Calculated properties

In the lab, Mg2Si (Fm-3m) shows a bulk modulus of 55 GPa (Voigt average from measured stiffnesses). Mg2Si (Fm-3m) was studied in r2SCAN, where its bulk modulus equals 59 GPa.

rhombohedral AlFe₄Hf₃ (No. 166) was studied in r2SCAN, where its bulk modulus equals 186 GPa.

Within PET-OMat-S (machine-learned potential), Zr3CrAl2C2 (P3m1) is found to have a bulk modulus of 124 GPa.

tetragonal InPd₅Co₄ (No. 123) was studied in r2SCAN, where its bulk modulus equals 166 GPa.

Within PBEsol, cubic CrBaF₆ (No. 225) is found to have a bulk modulus of 46 GPa.

tetragonal AlPd₂Nb (No. 123) was studied in PBEsol, where its bulk modulus equals 195 GPa.

orthorhombic Sn₂AlGaBa₃ (No. 44) was studied in r2SCAN, where its bulk modulus equals 34 GPa.

rhombohedral Al₃NiTi₂ (No. 166) (constrained to the Hf₂NiAl₃ lattice) was studied in r2SCAN, where its bulk modulus equals 93 GPa.

Cu7Ge (Fm-3m) was studied in PET-OMat-S (machine-learned potential), where its bulk modulus equals 124 GPa.

monoclinic PdCaSi (No. 14) was studied in r2SCAN, where its bulk modulus equals 68 GPa.

hexagonal CrMoV₂N₄ (No. 187) was studied in HSE06, where its bulk modulus equals 379 GPa.

orthorhombic MoNb₃Hf₂N₆ (No. 38) was studied in SevenNet-0 (machine-learned potential), where its bulk modulus equals 295 GPa.

Within PBEsol, cubic AlHgCoRh (No. 216) (constrained to the RhCoZnAl lattice) is found to have a bulk modulus of 357 GPa.

Within rev-vdW-DF2, monoclinic VMgI₄ (No. 10) is found to have a bulk modulus of 20 GPa.

Within r2SCAN, hexagonal Rb₂Cs₄SbP (No. 187) (constrained to the Cs₄K₂SbP lattice) is found to have a bulk modulus of 14 GPa.

trigonal strontium metaniobate (SrNb₂O₆) (No. 162) was studied in SevenNet-0 (machine-learned potential), where its bulk modulus equals 86 GPa.

Ba4SrTe5 (R-3m) was studied in PET-MAD-S 1.6 (machine-learned potential), where its bulk modulus equals 31 GPa.

Within r2SCAN, MgCoCu2B (P4/mmm) is found to have a bulk modulus of 144 GPa.

Within HSE06, CaSiOSe2 (P212121) is found to have a bulk modulus of 28 GPa.

monoclinic Ti₂FeTe₄ (No. 12) was studied in PET-OMat-S (machine-learned potential), where its bulk modulus equals 40 GPa.

Within PET-OMat-S (machine-learned potential), monoclinic W₂Nb₃ (No. 12) (constrained to the V₃W₂ lattice) is found to have a bulk modulus of 452 GPa.

tetragonal GaFeNi₂N (No. 123) was studied in PBEsol, where its bulk modulus equals 218 GPa.

2H-TaLiSe₂ (No. 194) was studied in SevenNet-0 (machine-learned potential), where its bulk modulus equals 62 GPa.

Within N12, tetragonal In₃NaP₂Te₂ (No. 115) (remark: doubtful: the cell is unstable against strain in DFT) is found to have a bulk modulus of 39 GPa.